| Crystal | System | Theory | Remark | Result |
|---|---|---|---|---|
| 4-layer stack of BN in Ab Ca Bc Cb stacking | sites lettered from the bottom, anions in capitals | optB86b-vdW | not checked against measurements | ΔV (electrostatic potential averaged over atomic sites, layer 2 − layer 1, counted from the bottom) -118.0 mV; ΔV (electrostatic potential averaged over atomic sites, layer 3 − layer 2, counted from the bottom) -142.7 mV; ΔV (electrostatic potential averaged over atomic sites, layer 4 − layer 3, counted from the bottom) -25.9 mV |
| 5-layer stack of WSe2 in AbA BcB CaC AcA CbC stacking | sites lettered from the bottom, anions in capitals | rev-vdW-DF2 | not checked against measurements | ΔV (electrostatic potential averaged over atomic sites, layer 2 − layer 1, counted from the bottom) -42.6 mV; ΔV (electrostatic potential averaged over atomic sites, layer 3 − layer 2, counted from the bottom) -52.5 mV; ΔV (electrostatic potential averaged over atomic sites, layer 4 − layer 3, counted from the bottom) -1.7 mV; ΔV (electrostatic potential averaged over atomic sites, layer 5 − layer 4, counted from the bottom) -61.1 mV |
| 3-layer MoSe2 slab with the stacking sequence AbA-BaB-AbA | sites lettered from the bottom, anions in capitals | rev-vdW-DF2 with spin-orbit coupling | not checked against measurements | ΔV (electrostatic potential averaged over atomic sites, layer 2 − layer 1, counted from the bottom) 9.5 mV; ΔV (electrostatic potential averaged over atomic sites, layer 3 − layer 2, counted from the bottom) -9.5 mV |
| 4-layer MoS2 film with an AbA/BcB/AbA/BaB stacking sequence | sites lettered from the bottom, anions in capitals | optB86b-vdW | not checked against measurements | ΔV (electrostatic potential averaged over atomic sites, layer 2 − layer 1, counted from the bottom) -48.7 mV; ΔV (electrostatic potential averaged over atomic sites, layer 3 − layer 2, counted from the bottom) 56.5 mV; ΔV (electrostatic potential averaged over atomic sites, layer 4 − layer 3, counted from the bottom) -7.9 mV |
| 4-layer stack of H-MoTe2 in AbA BaB AbA BaB stacking | sites lettered from the bottom, anions in capitals | r2SCAN+rVV10 | not checked against measurements | ΔV (electrostatic potential averaged over atomic sites, layer 2 − layer 1, counted from the bottom) 6.6 mV; areal density of electrons transferred upward from layer 1 to layer 2 -0.12 ×10¹² cm⁻²; ΔV (electrostatic potential averaged over atomic sites, layer 3 − layer 2, counted from the bottom) 0.0 mV; areal density of electrons transferred upward from layer 2 to layer 3 0.00 ×10¹² cm⁻²; ΔV (electrostatic potential averaged over atomic sites, layer 4 − layer 3, counted from the bottom) -6.6 mV; areal density of electrons transferred upward from layer 3 to layer 4 0.12 ×10¹² cm⁻² |
| a 5-layer stack of WS2 in AbA CaC AcA BaB AbA stacking | sites lettered from the bottom, anions in capitals | rev-vdW-DF2 with spin-orbit coupling | not checked against measurements | ΔV (electrostatic potential averaged over atomic sites, layer 2 − layer 1, counted from the bottom) 67.7 mV; ΔV (electrostatic potential averaged over atomic sites, layer 3 − layer 2, counted from the bottom) 0.8 mV; ΔV (electrostatic potential averaged over atomic sites, layer 4 − layer 3, counted from the bottom) 60.0 mV; ΔV (electrostatic potential averaged over atomic sites, layer 5 − layer 4, counted from the bottom) -8.3 mV |